Calculated properties

compound, symmetry, functional, result
Na4PbSi2Te6, C2, HSE06, theoretical band-gap energy 2.1 eV
BaSr2In2 intermetallic, P4/mbm, r2SCAN, mean Ba Bader volume 35.1 Å^3; mean Sr Bader volume 22.9 Å^3; mean In Bader volume 52.8 Å^3
C2InNb4O, P-6m2, r2SCAN, electric field gradient (EFG) V_zz at oxygen nuclei 0.53 ×10²¹ V/m²; (V_xx − V_yy)/V_zz at the O site 0.00; O quadrupolar coupling constant C_Q (absolute value) 0.327 MHz; highest nuclear quadrupole resonance frequency of oxygen 0.098 MHz
Cl8CsH2Te, P-1, r2SCAN+rVV10, 5p orbital population per Te atom (occupied states) 2.6; 3p orbital population per Cl atom (occupied states) 5.4; centre of gravity of the occupied Cl 3p states with respect to the Fermi energy -2.42 eV